Simulation summary

## cyclo-CCCH₂CH₂CCHCH₂CH_ads at the Ir(100) surface
rev-vdW-DF2 results
shortest C-Ir distance (adsorbate C, surface Ir): 2.09 angstrom
longest C-C bond length in the adsorbate: 1.59 angstrom